tetragonal CdHgMg2S4 (I-42m) by r²SCAN → average vibrational frequency of the magnesium atoms 256 cm^-1, average vibrational frequency of the mercury atoms 57 cm^-1, average vibrational frequency of the cadmium atoms 99 cm^-1, average vibrational frequency of the sulfur atoms 241 cm^-1
Na2Er2O(BO3)2 (P21/c) by r²SCAN → average vibrational frequency of the sodium atoms 193 cm^-1, average vibrational frequency of the erbium atoms 141 cm^-1, average vibrational frequency of the boron atoms 905 cm^-1, average vibrational frequency of the oxygen atoms 472 cm^-1
tetragonal Cu3Ba2O4F2 (I4/mmm) by r²SCAN → phonon band center 246 cm^-1, Debye temp. (from avg. phonon frequency) 472 K, largest phonon band gap 0 cm^-1, vibrational zero-point energy 45.8 meV atom⁻¹, heat capacity per unit mass at constant volume and 298 K 0.417 J/(g K)
α-germanium nitride by r²SCAN → average vibrational frequency of the germanium atoms 288 cm^-1, average vibrational frequency of the nitrogen atoms 618 cm^-1
orthorhombic Zr2Te (Pnma) by r²SCAN → average vibrational frequency of the zirconium atoms 150 cm^-1, average vibrational frequency of the tellurium atoms 140 cm^-1
tetragonal Cu3AgO4 (P4_2/m) by r²SCAN → phonon band center 311 cm^-1, Debye temp. (from avg. phonon frequency) 597 K, largest phonon band gap 30 cm^-1, vibrational zero-point energy 57.9 meV atom⁻¹, heat capacity per unit mass at constant volume and 298 K 0.444 J/(g K)
rhombohedral SnIn4MgSe8 (R3m) by r2SCAN+rVV10 → average vibrational frequency of the magnesium atoms 224 cm^-1, average vibrational frequency of the indium atoms 105 cm^-1, average vibrational frequency of the tin atoms 100 cm^-1, average vibrational frequency of the selenium atoms 130 cm^-1
MnP-type palladium monogermanide by r²SCAN → average vibrational frequency of the palladium atoms 129 cm^-1, average vibrational frequency of the germanium atoms 163 cm^-1
rhombohedral Zr3InF15 (R-3c) by r²SCAN → average vibrational frequency of the indium atoms 189 cm^-1, average vibrational frequency of the zirconium atoms 252 cm^-1, average vibrational frequency of the fluorine atoms 310 cm^-1
trigonal Cr2Ga4O9 (P-3c1) by r2SCAN+U → average vibrational frequency of the gallium atoms 235 cm^-1, average vibrational frequency of the chromium atoms 328 cm^-1, average vibrational frequency of the oxygen atoms 490 cm^-1
monoclinic AuAg5F4 (Cm) by r²SCAN → average vibrational frequency of the silver atoms 109 cm^-1, average vibrational frequency of the gold atoms 86 cm^-1, average vibrational frequency of the fluorine atoms 228 cm^-1
Ba2MnB6O12 (R-3) by r2SCAN+U → average vibrational frequency of the barium atoms 99 cm^-1, average vibrational frequency of the manganese atoms 184 cm^-1, average vibrational frequency of the boron atoms 908 cm^-1, average vibrational frequency of the oxygen atoms 517 cm^-1